First-principles data

* O in place of N at the 180° domain wall on (21-30) in wurtzite AlN, an IDB* with a kink every 2½ cells, whose step moves those kinks, at +4% biaxial strain across the polar axis, charge +1, one defect per 83 Å² of wall: HSE06 on r2SCAN+rVV10 geometries (remark: not checked against measurements) barrier for the same area of wall without the defect 0.654 eV
* subsurface interstitial C under the Ru/Si-terminated CsCl-type RuSi(110) surface, energetically most favourable site up to 2.15 Å into the slab, at 1.4 C atoms per square nanometre: rev-vdW-DF2 vibrational frequency of C in the fixed host (lowest of three modes) 564 cm⁻¹, vibrational frequency of C in the fixed host (middle of three modes) 568 cm⁻¹, vibrational frequency of C in the fixed host (highest of three modes) 736 cm⁻¹
* Al(C2H5)Br* → AlBr* + C2H5* on Al-terminated Al3Ta(110): optB88-vdW//rev-vdW-DF2 (remark: the same calculation in rev-vdW-DF2 missed its lab check; the saddle has no imaginary mode on a rigid slab) activation barrier from the adsorbed reactant 0.83 eV
* wurtzite GaN with Y on 8.33% of the cation sites, (0001) film at -3% biaxial strain, one quasi-random Ga44Y4N48 cell, single domain: r2SCAN meta-GGA (remark: not checked against measurements) elastic constant C11 357 GPa, elastic constant C12 167 GPa, elastic constant C13 122 GPa, elastic constant C33 388 GPa, elastic constant C44 76 GPa
* the gas-phase dissociative electron attachment e⁻ + H3PO3 → PO(OH)2 + H⁻, parent molecule: phosphonic acid: ωB97M-V//ωB97X-D3(BJ) (remark: not checked against measurements) thermochemical threshold energy at 0 K 3.17 eV
* OH-terminated amorphous InGaZnO4 (6.9 OH nm⁻²), reaction HfCl4 → HfCl3* + Cl* at a full inhibitor layer of aniline (bound by aniline + OH* → C6H6N* + H2O; 4.3 per nm²), less one molecule per cell,, supercell area of 1.16 nm²: rev-vdW-DF2//r2SCAN+rVV10 (remark: not checked against measurements; from a constrained structure, not a true saddle; one patch of a glass that a learned potential made; the slab has a lower form) transition-state energy (relative to the separated reactants) -0.21 eV, activation barrier (from the adsorbed state) 0.83 eV, shift of the transition-state energy by the inhibitor (inhibited less uninhibited surface, each at its best site) 1.30 eV
* gas-phase dissociation IrMe⁺ → Ir + CH3⁺: ωB97M-V//ωB97X-D3(BJ) (remark: not checked against measurements) dissociation energy at 0 K 4.29 eV
* gas-phase DEA channel In(OH)2 + e⁻ → In(OH) + OH⁻: PBE0-D3(BJ)//ωB97X-D3(BJ) (remark: not checked against measurements) thermochemical threshold energy at 0 K 0.14 eV